Relaxed structures from a DFT study of interstitial Cu at the coherent twin boundary on (111) in InAs (F-43m)

They can include metastable forms and reference structures, such as a clean host or a free molecule. Learned potentials proposed many of the starting structures, and made any amorphous part.

A guest at one site (As120CuIn120, charge +1), relaxed in r2SCAN:
241
Lattice="12.9594 -7.4821 0 0 14.9643 0 0 0 35.287" pbc="T T T"
Cu 2.164 1.253 1.723
As 10.781 -3.729 2.63
As 0.029 0.017 2.626
As 4.293 0.017 2.626
As 8.635 0.012 2.63
As 12.952 -0.009 2.631
As 2.161 3.71 2.626
As 10.812 3.74 2.631
As 6.499 3.753 2.63
As 4.328 7.473 2.631
As 8.645 7.494 2.631
As 2.16 11.203 2.63
As 6.468 11.222 2.63
In 8.631 -4.98 3.531
In 6.503 -1.259 3.534
In 10.79 -1.241 3.531
In 8.65 2.502 3.531
In 6.491 6.241 3.531
In 10.779 6.224 3.533
In 2.161 6.262 3.534
In 0.002 9.966 3.531
In 4.319 9.966 3.531
In 12.914 -4.96 3.561
In 4.367 2.522 3.562
In 2.161 13.666 3.561
As 8.636 -4.984 6.168
As 2.161 -1.247 6.187
As 6.471 -1.24 6.168
As 10.796 -1.244 6.168
As 0 2.495 6.187
As 4.321 2.495 6.187
As 8.645 2.498 6.168
As 2.161 6.225 6.169
As 6.485 6.238 6.168
As 10.81 6.242 6.168
As 0.001 9.972 6.168
As 4.32 9.972 6.168
In 10.792 -6.23 7.066
In 8.637 -2.491 7.058
In 12.953 -2.487 7.066
In 2.161 1.248 7.069
In 10.801 1.248 7.063
In 6.49 1.252 7.066
In 4.329 4.995 7.066
In 8.645 4.992 7.059
In 2.161 8.725 7.059
In 6.481 8.73 7.063
In 0 12.462 7.066
In 4.322 12.462 7.066
As 10.798 -6.234 9.712
As 4.321 -2.495 9.712
As 8.638 -2.492 9.707
As 2.16 1.247 9.714
As 6.482 1.248 9.712
As 10.8 1.247 9.71
As -0.001 4.99 9.712
As 4.321 4.99 9.712
As 8.642 4.99 9.707
As 2.16 8.727 9.707
As 6.48 8.73 9.71
As 0 12.469 9.712
In 8.638 -4.986 10.593
In 12.958 -4.987 10.594
In 6.48 -1.247 10.595
In 10.797 -1.246 10.593
In 4.322 2.495 10.594
In 8.641 2.496 10.593
In 2.16 6.235 10.595
In 6.482 6.236 10.593
In 10.8 6.235 10.595
In 0.001 9.974 10.593
In 4.319 9.974 10.593
In 2.16 13.715 10.594
As 8.64 -4.987 13.232
As 2.16 -1.247 13.233
As 6.48 -1.246 13.234
As 10.799 -1.247 13.232
As 0 2.495 13.233
As 4.321 2.495 13.233
As 8.641 2.495 13.232
As 2.16 6.236 13.234
As 6.481 6.236 13.232
As 10.8 6.236 13.234
As 0.001 9.976 13.232
As 4.32 9.976 13.232
In 6.479 -3.741 14.114
In 10.799 -3.74 14.114
In 0 0.001 14.114
In 4.32 0 14.114
In 8.64 0.001 14.114
In 2.16 3.741 14.114
In 6.48 3.742 14.114
In 10.8 3.741 14.114
In 0 7.482 14.114
In 4.321 7.482 14.114
In 8.64 7.483 14.114
In 2.16 11.223 14.114
As 6.48 -3.741 16.756
As 10.799 -3.74 16.756
As 0 0.001 16.756
As 4.32 0.001 16.756
As 8.64 0.001 16.756
As 2.16 3.741 16.756
As 6.48 3.742 16.756
As 10.8 3.741 16.756
As 0 7.482 16.756
As 4.32 7.482 16.756
As 8.64 7.483 16.756
As 2.16 11.223 16.756
In 10.799 -6.235 17.635
In 4.32 -2.494 17.635
In 8.639 -2.494 17.635
In 2.16 1.247 17.635
In 6.479 1.247 17.635
In 10.799 1.247 17.636
In 0 4.988 17.635
In 4.32 4.988 17.635
In 8.64 4.989 17.635
In 2.16 8.729 17.635
In 6.48 8.729 17.636
In 0 12.47 17.635
As 10.799 -6.235 20.28
As 4.32 -2.494 20.28
As 8.639 -2.493 20.28
As 2.16 1.247 20.28
As 6.479 1.248 20.28
As 10.799 1.247 20.28
As 0 4.988 20.28
As 4.32 4.988 20.28
As 8.64 4.989 20.28
As 2.16 8.729 20.279
As 6.48 8.729 20.28
As 0 12.471 20.28
In 8.639 -4.988 21.157
In 2.159 -1.247 21.157
In 6.479 -1.247 21.157
In 10.799 -1.247 21.157
In -0.001 2.494 21.157
In 4.319 2.494 21.157
In 8.639 2.495 21.157
In 2.159 6.235 21.157
In 6.479 6.235 21.157
In 10.799 6.236 21.157
In 0 9.976 21.157
In 4.319 9.976 21.157
As 8.64 -4.987 23.802
As 2.159 -1.246 23.803
As 6.479 -1.246 23.802
As 10.799 -1.248 23.802
As 0 2.494 23.803
As 4.319 2.494 23.803
As 8.638 2.495 23.802
As 2.159 6.235 23.802
As 6.479 6.235 23.802
As 10.8 6.236 23.802
As 0 9.977 23.802
As 4.319 9.977 23.802
In 6.479 -3.741 24.681
In 10.8 -3.742 24.684
In 0 0 24.684
In 4.318 0 24.684
In 8.639 0 24.681
In 2.159 3.741 24.684
In 6.478 3.741 24.684
In 10.799 3.741 24.681
In -0.001 7.482 24.681
In 4.319 7.482 24.681
In 8.639 7.482 24.681
In 2.159 11.224 24.684
As 6.48 -3.741 27.339
As 10.801 -3.741 27.343
As 0 0.001 27.342
As 4.32 0.001 27.342
As 8.64 0.001 27.339
As 2.16 3.742 27.342
As 6.478 3.741 27.343
As 10.799 3.741 27.339
As 0 7.483 27.339
As 4.32 7.483 27.339
As 8.639 7.483 27.339
As 2.16 11.225 27.343
In 8.639 -4.988 28.212
In 2.16 -1.244 28.216
In 6.481 -1.247 28.212
In 10.8 -1.245 28.212
In 0.002 2.494 28.216
In 4.319 2.494 28.216
In 8.641 2.494 28.212
In 2.16 6.238 28.212
In 6.48 6.237 28.212
In 10.798 6.235 28.212
In 0 9.977 28.212
In 4.321 9.977 28.212
As 8.637 -4.987 30.861
As 12.953 -4.984 30.872
As 6.483 -1.248 30.861
As 10.798 -1.245 30.861
As 4.326 2.498 30.872
As 8.642 2.495 30.861
As 2.16 6.24 30.861
As 6.481 6.237 30.861
As 10.796 6.234 30.861
As -0.001 9.975 30.861
As 4.32 9.975 30.861
As 2.16 13.71 30.872
In 4.328 -2.498 31.735
In 8.643 -2.495 31.738
In 2.16 1.248 31.704
In 6.488 1.244 31.734
In 10.8 1.248 31.739
In 0 4.998 31.734
In 4.32 4.998 31.734
In 8.637 4.987 31.738
In 12.952 4.984 31.734
In 2.16 8.733 31.738
In 6.48 8.73 31.739
In 10.792 8.726 31.734
As 10.783 -6.225 34.385
As 8.639 -2.493 34.388
As 12.943 -2.483 34.385
As 2.16 1.248 34.42
As 10.8 1.248 34.389
As 6.497 1.257 34.385
As 4.337 4.999 34.385
As 8.641 4.989 34.388
As 2.16 8.728 34.388
As 6.48 8.73 34.389
As 0 12.451 34.385
As 4.32 12.451 34.385
In 4.367 -0.026 35.238
In 2.161 3.796 35.238
In 12.914 7.457 35.238
In 6.488 -3.745 35.271
In 10.794 -3.737 35.274
In 8.648 -0.003 35.272
In 6.486 3.745 35.273
In 10.793 3.737 35.272
In 0 7.491 35.272
In 4.321 7.492 35.272
In 8.633 7.479 35.272
In 2.16 11.217 35.274

A guest at one site (As120CuIn120, charge +1), relaxed in r2SCAN:
241
Lattice="12.9594 -7.4821 0 0 14.9643 0 0 0 35.287" pbc="T T T"
As 10.794 -3.744 2.634
As 4.314 -0.003 2.633
As 8.635 -0.003 2.633
As 12.955 -0.004 2.634
As 2.155 3.738 2.633
As 6.474 3.738 2.633
As 10.794 3.737 2.633
As 4.315 7.479 2.633
As 8.634 7.479 2.633
As 12.954 7.478 2.633
As 2.155 11.219 2.634
As 6.474 11.22 2.634
In 12.954 -4.992 3.509
In 6.475 -1.249 3.51
In 10.795 -1.25 3.51
In 4.315 2.491 3.51
In 8.634 2.491 3.51
In 12.954 2.49 3.51
In 2.156 6.232 3.51
In 6.475 6.232 3.51
In 10.794 6.232 3.509
In 4.315 9.973 3.51
In 8.634 9.973 3.51
In 2.155 13.714 3.509
As 12.953 -4.992 6.154
As 6.474 -1.25 6.156
As 10.793 -1.25 6.156
As 4.313 2.49 6.156
As 8.632 2.491 6.156
As 12.951 2.489 6.156
As 2.155 6.231 6.156
As 6.473 6.23 6.156
As 10.792 6.231 6.155
As 4.314 9.972 6.156
As 8.632 9.971 6.156
As 2.153 13.713 6.154
In 8.633 -2.499 7.035
In 12.954 -2.498 7.033
In 2.153 1.243 7.034
In 6.474 1.244 7.037
In 10.791 1.244 7.038
In 4.314 4.984 7.037
In 8.633 4.984 7.038
In 12.953 4.984 7.034
In 2.153 8.726 7.035
In 6.473 8.723 7.038
In 10.793 8.725 7.034
In 4.314 12.467 7.033
As 8.632 -2.501 9.692
As 12.952 -2.499 9.691
As 2.149 1.241 9.692
As 6.472 1.242 9.696
As 10.787 1.243 9.697
As 4.312 4.984 9.696
As 8.633 4.984 9.697
As 12.95 4.982 9.691
As 2.15 8.725 9.692
As 6.47 8.721 9.697
As 10.79 8.724 9.691
As 4.312 12.466 9.691
In 12.948 -4.993 10.563
In 6.472 -1.254 10.564
In 10.791 -1.254 10.563
In 4.309 2.488 10.561
In 8.629 2.492 10.573
In 12.949 2.489 10.565
In 2.15 6.231 10.564
In 6.472 6.226 10.573
In 10.793 6.231 10.568
In 4.31 9.972 10.563
In 8.63 9.969 10.565
In 2.15 13.71 10.563
As 12.941 -4.996 13.211
As 6.473 -1.257 13.214
As 10.794 -1.257 13.212
As 4.285 2.474 13.216
As 8.631 2.49 13.231
As 12.945 2.488 13.214
As 2.147 6.234 13.214
As 6.472 6.229 13.231
As 10.795 6.232 13.218
As 4.309 9.976 13.212
As 8.628 9.966 13.214
As 2.144 13.706 13.211
In 6.444 3.72 14.048
In 10.784 -3.75 14.091
In 4.306 -0.025 14.082
In 8.634 -0.013 14.078
In 12.946 -0.002 14.091
In 2.132 3.741 14.082
In 10.794 3.743 14.097
In 4.306 7.483 14.078
In 8.639 7.476 14.097
In 12.954 7.479 14.098
In 2.145 11.214 14.091
In 6.471 11.213 14.091
As 10.789 -3.751 16.74
As 0.005 0.003 16.748
As 4.298 -0.025 16.732
As 8.685 -0.022 16.73
As 12.955 -0.003 16.741
As 2.128 3.734 16.732
As 10.805 3.744 16.745
As 4.324 7.532 16.73
As 8.645 7.485 16.745
As 2.146 11.219 16.74
As 6.475 11.221 16.741
As 6.484 3.743 16.764
In 10.806 -6.238 17.633
In 8.635 -2.511 17.629
In 12.934 -2.492 17.62
In 6.499 1.142 17.56
In 2.163 1.248 17.634
In 10.815 1.26 17.64
In 8.665 5.002 17.636
In 4.239 5.057 17.56
In 2.143 8.733 17.629
In 6.499 8.736 17.64
In 4.309 12.447 17.62
In 0.001 12.476 17.633
Cu 5.756 3.323 19.101
As 8.634 -2.484 20.273
As 12.936 -2.515 20.266
As 2.131 1.23 20.28
As 10.808 1.243 20.28
As 6.487 1.26 20.279
As 4.335 4.988 20.279
As 8.642 4.989 20.282
As 12.951 4.978 20.278
As 2.166 8.719 20.273
As 6.481 8.738 20.28
As 10.787 8.727 20.278
As 4.29 12.46 20.266
In 8.638 -4.981 21.172
In 12.938 -4.999 21.177
In 6.448 -1.3 21.169
In 10.793 -1.245 21.173
In 8.668 2.5 21.183
In 2.098 6.234 21.169
In 10.805 6.238 21.175
In 6.499 6.256 21.183
In 0.006 9.97 21.172
In 4.318 9.969 21.173
In 2.14 13.704 21.177
In 4.243 2.449 21.256
As 8.64 -4.985 23.809
As 12.956 -4.991 23.813
As 6.48 -1.236 23.804
As 10.803 -1.249 23.81
As 8.647 2.494 23.816
As 2.169 6.229 23.804
As 6.484 6.241 23.816
As 10.8 6.235 23.813
As 0.003 9.974 23.809
As 4.32 9.98 23.81
As 2.155 13.715 23.813
As 4.325 2.497 23.862
In 6.481 -3.738 24.698
In 10.797 -3.741 24.705
In 4.314 -0.015 24.713
In 8.647 -0.001 24.702
In 2.144 3.743 24.713
In 10.807 3.742 24.706
In 6.5 3.753 24.711
In 0.004 7.481 24.698
In 4.323 7.488 24.702
In 8.645 7.488 24.706
In 12.956 7.48 24.709
In 2.159 11.221 24.705
As 6.478 -3.74 27.346
As 8.638 -0.002 27.349
As 0 7.48 27.346
As 4.317 7.481 27.349
As 10.798 -3.742 27.352
As 4.318 -0.004 27.358
As 2.156 3.741 27.358
As 6.48 3.741 27.356
As 10.8 3.74 27.352
As 8.639 7.483 27.352
As 12.958 7.481 27.355
As 2.158 11.222 27.352
In 8.637 -4.987 28.233
In 12.955 -4.99 28.238
In 6.48 -1.249 28.237
In 10.799 -1.248 28.232
In 4.318 2.493 28.234
In 8.641 2.492 28.235
In 2.158 6.236 28.237
In 6.479 6.237 28.235
In 10.798 6.234 28.236
In 0 9.973 28.233
In 4.319 9.976 28.232
In 2.157 13.714 28.238
As 12.956 -4.99 30.877
As 6.478 -1.249 30.875
As 10.797 -1.248 30.872
As 4.317 2.492 30.873
As 8.637 2.492 30.874
As 12.957 2.491 30.873
As 2.157 6.234 30.875
As 6.477 6.234 30.874
As 10.796 6.233 30.875
As 4.318 9.974 30.872
As 8.636 9.975 30.873
As 2.157 13.715 30.877
In 8.638 -2.496 31.755
In 12.956 -2.495 31.755
In 2.157 1.245 31.755
In 6.477 1.245 31.754
In 10.798 1.245 31.755
In 4.317 4.986 31.754
In 8.637 4.986 31.754
In 12.956 4.985 31.755
In 2.158 8.728 31.755
In 6.477 8.728 31.755
In 10.795 8.727 31.755
In 4.318 12.468 31.755
As 8.636 -2.496 34.397
As 12.955 -2.497 34.397
As 2.156 1.244 34.397
As 6.476 1.244 34.397
As 10.796 1.244 34.397
As 4.316 4.985 34.397
As 8.635 4.985 34.397
As 12.955 4.985 34.397
As 2.156 8.727 34.397
As 6.476 8.727 34.397
As 10.795 8.727 34.397
As 4.316 12.467 34.397
In 10.796 -3.743 35.277
In 4.316 -0.003 35.276
In 8.636 -0.002 35.276
In 12.956 -0.002 35.276
In 2.156 3.739 35.276
In 6.476 3.738 35.276
In 10.795 3.738 35.276
In 4.316 7.48 35.276
In 8.635 7.479 35.276
In 12.955 7.479 35.275
In 2.156 11.221 35.277
In 6.476 11.221 35.276

A guest at one site (As120CuIn120, charge +1), relaxed in r2SCAN:
241
Lattice="12.9594 -7.4821 0 0 14.9643 0 0 0 35.287" pbc="T T T"
As 10.795 -3.743 2.637
As 4.315 -0.002 2.636
As 8.636 -0.002 2.636
As 12.955 -0.002 2.637
As 2.156 3.739 2.636
As 6.475 3.739 2.638
As 10.795 3.738 2.636
As 4.316 7.48 2.636
As 8.635 7.48 2.636
As 12.955 7.48 2.636
As 2.156 11.221 2.637
As 6.476 11.221 2.637
In 12.956 -4.99 3.515
In 6.476 -1.249 3.514
In 10.796 -1.249 3.516
In 4.315 2.492 3.516
In 8.636 2.492 3.515
In 12.956 2.492 3.516
In 2.156 6.233 3.514
In 6.475 6.233 3.515
In 10.795 6.233 3.514
In 4.316 9.974 3.516
In 8.636 9.974 3.516
In 2.156 13.715 3.515
As 12.954 -4.991 6.159
As 10.794 -1.25 6.159
As 6.474 -1.25 6.158
As 4.314 2.491 6.159
As 8.634 2.491 6.159
As 12.954 2.491 6.159
As 2.154 6.232 6.158
As 6.474 6.232 6.159
As 10.794 6.232 6.158
As 4.314 9.973 6.159
As 8.634 9.974 6.159
As 2.154 13.715 6.159
In 8.633 -2.496 7.041
In 12.954 -2.497 7.041
In 2.155 1.244 7.041
In 6.474 1.244 7.041
In 10.794 1.244 7.04
In 4.314 4.985 7.041
In 8.634 4.985 7.04
In 12.954 4.986 7.04
In 2.155 8.725 7.041
In 6.474 8.726 7.04
In 10.795 8.726 7.04
In 4.314 12.468 7.041
As 8.63 -2.497 9.697
As 12.951 -2.498 9.697
As 2.153 1.243 9.698
As 6.471 1.243 9.697
As 10.792 1.243 9.695
As 4.312 4.983 9.697
As 8.632 4.984 9.695
As 12.953 4.985 9.696
As 2.152 8.723 9.697
As 6.472 8.725 9.695
As 10.793 8.725 9.696
As 4.312 12.466 9.697
In 12.952 -4.992 10.572
In 6.469 -1.25 10.573
In 10.79 -1.251 10.57
In 4.312 2.49 10.573
In 8.631 2.49 10.569
In 12.952 2.49 10.568
In 2.151 6.228 10.573
In 6.471 6.23 10.569
In 10.792 6.231 10.569
In 4.312 9.971 10.57
In 8.632 9.972 10.568
In 2.152 13.713 10.572
As 12.951 -4.992 13.221
As 6.467 -1.251 13.222
As 10.789 -1.251 13.217
As 4.312 2.49 13.222
As 8.63 2.489 13.216
As 12.951 2.49 13.215
As 2.15 6.227 13.222
As 6.47 6.23 13.216
As 10.789 6.229 13.217
As 4.311 9.97 13.217
As 8.632 9.971 13.215
As 2.152 13.713 13.221
In 10.789 -3.745 14.089
In 4.308 -0.002 14.099
In 8.629 -0.005 14.091
In 12.949 -0.004 14.089
In 2.152 3.733 14.099
In 6.473 3.737 14.093
In 10.789 3.734 14.088
In 4.31 7.475 14.091
In 8.628 7.477 14.088
In 12.948 7.476 14.086
In 2.151 11.216 14.089
In 6.471 11.216 14.089
As 10.786 -3.742 16.74
As 8.625 -0.005 16.741
As 12.948 0 16.738
As 6.475 3.739 16.744
As 10.783 3.73 16.738
As 4.307 7.472 16.741
As 8.621 7.474 16.738
As 12.924 7.462 16.743
As 2.152 11.213 16.74
As 6.474 11.213 16.738
As 4.31 -0.004 16.757
As 2.152 3.735 16.757
In 8.626 -2.496 17.618
In 12.945 -2.493 17.605
In 2.123 1.226 17.577
In 6.474 1.249 17.624
In 10.784 1.238 17.618
In 4.318 4.982 17.624
In 8.633 4.985 17.625
In 12.945 4.963 17.608
In 2.151 8.719 17.618
In 6.464 8.721 17.618
In 10.771 8.73 17.608
In 4.313 12.457 17.605
As 4.365 -2.516 20.257
As 8.635 -2.496 20.268
As 2.163 1.249 20.292
As 10.785 1.243 20.266
As 6.485 1.25 20.272
As 0.003 5.038 20.257
As 4.325 4.991 20.272
As 8.644 4.991 20.275
As 12.937 4.963 20.259
As 2.155 8.727 20.268
As 6.469 8.719 20.266
As 10.767 8.723 20.259
In 12.878 -4.919 21.087
In 12.948 2.471 21.147
In 8.613 9.978 21.147
In 2.179 13.612 21.087
In 6.495 -1.234 21.166
In 10.782 -1.242 21.156
In 4.344 2.508 21.163
In 8.64 2.5 21.16
In 2.179 6.242 21.166
In 6.485 6.233 21.16
In 10.802 6.237 21.16
In 4.315 9.959 21.156
Cu 1.435 0.829 22.63
As 6.487 -1.25 23.805
As 10.805 -1.256 23.799
As 2.168 -1.233 23.804
As 0.016 2.494 23.804
As 4.32 2.494 23.808
As 8.63 2.484 23.803
As 12.929 2.484 23.791
As 2.16 6.244 23.805
As 6.466 6.233 23.803
As 10.771 6.219 23.804
As 4.315 9.986 23.799
As 8.616 9.955 23.791
In 6.473 -3.738 24.705
In 10.738 -3.741 24.698
In 4.348 0.005 24.716
In 8.644 -0.006 24.703
In 6.482 3.743 24.706
In 10.778 3.729 24.708
In 2.178 3.763 24.716
In -0.001 7.476 24.705
In 4.317 7.49 24.703
In 8.618 7.47 24.708
In 2.129 11.171 24.698
In 12.882 7.438 24.788
As 10.802 -3.744 27.343
As 2.158 11.228 27.343
As 6.482 -3.74 27.351
As 0 0 27.404
As 4.327 0.003 27.359
As 8.641 0 27.35
As 2.166 3.746 27.359
As 6.481 3.742 27.353
As 10.797 3.739 27.354
As 0.001 7.484 27.351
As 4.32 7.484 27.35
As 8.637 7.481 27.354
In 2.177 -1.251 28.244
In 6.487 -1.249 28.241
In 10.801 -1.245 28.233
In 0.005 2.512 28.244
In 4.326 2.498 28.244
In 8.638 2.492 28.24
In 12.958 2.495 28.237
In 2.162 6.243 28.241
In 6.477 6.235 28.24
In 4.322 9.977 28.233
In 8.64 9.975 28.237
In 10.783 6.226 28.252
As 8.638 -4.988 30.875
As 12.957 -4.987 30.88
As 10.798 -1.25 30.872
As 6.479 -1.248 30.878
As 4.319 2.494 30.88
As 8.638 2.493 30.877
As 2.158 6.235 30.878
As 6.477 6.235 30.877
As 10.795 6.233 30.886
As -0.001 9.975 30.875
As 4.316 9.977 30.872
As 2.16 13.715 30.88
In 10.796 -6.234 31.761
In 4.321 -2.496 31.762
In 8.639 -2.494 31.76
In 12.958 -2.492 31.762
In 2.159 1.247 31.759
In 6.479 1.246 31.762
In 10.798 1.244 31.756
In 4.318 4.989 31.762
In 8.634 4.985 31.764
In 12.958 4.985 31.761
In 2.159 8.729 31.76
In 6.476 8.73 31.756
As 8.637 -2.496 34.4
As 12.956 -2.495 34.402
As 2.156 1.245 34.4
As 6.477 1.245 34.402
As 10.797 1.245 34.397
As 4.317 4.987 34.402
As 8.636 4.986 34.403
As 12.957 4.986 34.401
As 2.157 8.728 34.4
As 6.476 8.729 34.397
As 10.796 8.728 34.401
As 4.317 12.468 34.402
In 10.797 -3.742 35.282
In 4.317 -0.001 35.281
In 8.638 -0.001 35.281
In 12.957 0 35.281
In 2.157 3.74 35.281
In 6.476 3.739 35.283
In 10.797 3.738 35.28
In 4.317 7.482 35.281
In 8.636 7.482 35.28
In 12.956 7.481 35.281
In 2.157 11.222 35.282
In 6.478 11.222 35.281

A guest at one site (As120CuIn120, charge +1), relaxed in r2SCAN:
241
Lattice="12.9594 -7.4821 0 0 14.9643 0 0 0 35.287" pbc="T T T"
As 6.479 -3.74 2.628
As 10.783 -3.73 2.625
As 4.337 0.01 2.625
As 8.64 0.001 2.628
As 6.481 3.742 2.628
As 10.799 3.722 2.625
As 2.177 3.752 2.625
As 0 7.481 2.628
As 4.32 7.483 2.628
As 8.623 7.492 2.625
As 2.161 11.204 2.625
As 0.001 0.001 2.659
In 8.635 -4.984 3.513
In 2.207 -1.273 3.478
In 6.488 -1.25 3.511
In 10.8 -1.237 3.511
In 0.001 2.548 3.478
In 4.326 2.498 3.513
In 8.633 2.49 3.511
In 2.161 6.245 3.511
In 6.473 6.232 3.512
In 10.754 6.21 3.478
In 0.001 9.97 3.513
In 4.328 9.972 3.511
Cu 0.002 0.002 5.248
As 8.622 -4.977 6.155
As 10.792 -1.257 6.156
As 2.131 -1.229 6.152
As 6.475 -1.234 6.156
As 0.001 2.46 6.152
As 4.339 2.505 6.155
As 8.654 2.493 6.156
As 2.169 6.225 6.156
As 6.486 6.248 6.156
As 10.83 6.253 6.152
As 0.001 9.956 6.155
As 4.307 9.975 6.156
In 10.754 -6.207 7.096
In 4.342 -2.505 7.063
In 8.629 -2.489 7.062
In 10.803 1.236 7.062
In 2.208 1.275 7.096
In 6.49 1.256 7.062
In 0.001 5.013 7.063
In 4.332 4.993 7.062
In 8.621 4.977 7.063
In 2.159 8.718 7.062
In 6.471 8.738 7.062
In 0.001 12.418 7.096
As 10.797 -6.233 9.731
As 4.315 -2.491 9.708
As 8.637 -2.493 9.709
As 2.163 1.249 9.731
As 6.482 1.25 9.709
As 10.801 1.245 9.709
As 0 4.983 9.708
As 4.323 4.989 9.709
As 8.645 4.991 9.708
As 2.159 8.727 9.709
As 6.478 8.732 9.709
As 0 12.468 9.731
In 8.63 -4.982 10.603
In 2.162 -1.248 10.605
In 6.479 -1.243 10.594
In 10.797 -1.249 10.594
In 0 2.497 10.605
In 4.33 2.5 10.603
In 8.643 2.493 10.594
In 2.163 6.233 10.594
In 6.48 6.239 10.594
In 10.797 6.234 10.605
In 0 9.965 10.603
In 4.317 9.975 10.594
As 8.639 -4.987 13.239
As 2.161 -1.247 13.24
As 6.479 -1.247 13.232
As 10.801 -1.247 13.232
As 0 2.495 13.24
As 4.322 2.495 13.239
As 8.641 2.496 13.232
As 2.16 6.235 13.232
As 6.481 6.235 13.232
As 10.799 6.235 13.24
As 0 9.975 13.239
As 4.32 9.978 13.232
In 6.478 -3.74 14.12
In 10.798 -3.739 14.12
In 0 0 14.121
In 4.322 0.001 14.12
In 8.64 0 14.115
In 2.161 3.743 14.12
In 6.482 3.743 14.12
In 10.799 3.739 14.12
In 0 7.48 14.12
In 4.32 7.482 14.115
In 8.638 7.483 14.12
In 2.161 11.221 14.12
As 6.479 -3.74 16.76
As 10.799 -3.74 16.76
As 0 0 16.761
As 4.32 0 16.76
As 8.64 0 16.756
As 2.16 3.742 16.76
As 6.481 3.742 16.759
As 10.799 3.741 16.76
As 0 7.481 16.76
As 4.32 7.482 16.756
As 8.639 7.482 16.76
As 2.16 11.223 16.76
In 10.799 -6.235 17.641
In 4.319 -2.494 17.642
In 8.639 -2.493 17.64
In 2.16 1.247 17.641
In 6.48 1.247 17.64
In 10.799 1.246 17.64
In 0 4.988 17.642
In 4.32 4.989 17.64
In 8.64 4.988 17.642
In 2.16 8.728 17.64
In 6.478 8.729 17.64
In 0 12.47 17.641
As 10.799 -6.235 20.283
As 4.319 -2.494 20.284
As 8.639 -2.494 20.282
As 2.16 1.247 20.283
As 6.48 1.247 20.282
As 10.799 1.247 20.282
As 0 4.988 20.284
As 4.32 4.989 20.282
As 8.639 4.988 20.284
As 2.16 8.729 20.282
As 6.479 8.729 20.282
As 0 12.47 20.283
In 8.639 -4.988 21.161
In 2.159 -1.247 21.162
In 6.479 -1.247 21.162
In 10.799 -1.247 21.162
In -0.001 2.494 21.162
In 4.32 2.494 21.161
In 8.639 2.494 21.162
In 2.159 6.235 21.162
In 6.479 6.235 21.162
In 10.799 6.235 21.162
In -0.001 9.976 21.161
In 4.319 9.976 21.162
As 8.639 -4.988 23.805
As 2.159 -1.247 23.805
As 6.479 -1.247 23.805
As 10.799 -1.247 23.805
As -0.001 2.494 23.805
As 4.319 2.494 23.805
As 8.639 2.494 23.805
As 2.159 6.235 23.805
As 6.479 6.235 23.805
As 10.799 6.235 23.805
As -0.001 9.976 23.805
As 4.319 9.976 23.805
In 6.479 -3.742 24.688
In 10.799 -3.742 24.688
In -0.001 0 24.688
In 4.319 0 24.688
In 8.639 0 24.687
In 2.159 3.74 24.688
In 6.478 3.74 24.688
In 10.799 3.741 24.688
In -0.001 7.482 24.688
In 4.319 7.482 24.687
In 8.639 7.482 24.688
In 2.159 11.223 24.688
As 6.481 -3.742 27.344
As 10.8 -3.741 27.343
As 0 0 27.344
As 4.319 0 27.343
As 8.639 0 27.342
As 2.159 3.741 27.343
As 6.478 3.74 27.344
As 10.799 3.742 27.343
As 0 7.484 27.344
As 4.32 7.482 27.342
As 8.64 7.482 27.343
As 2.16 11.224 27.343
In 8.641 -4.988 28.219
In 2.16 -1.246 28.218
In 6.48 -1.247 28.217
In 10.8 -1.246 28.217
In 0 2.494 28.218
In 4.319 2.494 28.219
In 8.639 2.494 28.216
In 2.16 6.236 28.217
In 6.48 6.235 28.217
In 10.8 6.236 28.218
In 0 9.978 28.219
In 4.32 9.977 28.216
As 8.641 -4.989 30.868
As 2.16 -1.247 30.867
As 6.48 -1.247 30.864
As 10.799 -1.246 30.864
As 0 2.494 30.867
As 4.318 2.494 30.868
As 8.639 2.494 30.864
As 2.16 6.236 30.864
As 6.479 6.235 30.864
As 10.799 6.235 30.867
As 0 9.978 30.868
As 4.32 9.976 30.864
In 10.801 -6.236 31.741
In 4.321 -2.494 31.737
In 8.64 -2.493 31.738
In 2.159 1.247 31.741
In 6.48 1.247 31.738
In 10.799 1.247 31.738
In 0 4.99 31.737
In 4.32 4.989 31.738
In 8.638 4.988 31.737
In 2.161 8.73 31.738
In 6.479 8.729 31.738
In 0 12.472 31.741
As 10.793 -6.231 34.398
As 4.323 -2.496 34.388
As 8.638 -2.492 34.388
As 6.482 1.248 34.388
As 10.799 1.245 34.388
As 2.167 1.251 34.398
As 0 4.992 34.388
As 4.321 4.99 34.388
As 8.636 4.987 34.388
As 2.161 8.727 34.388
As 6.478 8.73 34.388
As 0 12.463 34.398
In 0 0.001 35.231
In 6.483 -3.742 35.265
In 10.8 -3.731 35.261
In 4.328 -0.004 35.261
In 8.64 0.001 35.266
In 6.477 3.74 35.265
In 10.792 3.737 35.262
In 2.16 3.751 35.261
In 0 7.486 35.265
In 4.32 7.483 35.266
In 8.632 7.478 35.261
In 2.168 11.219 35.261
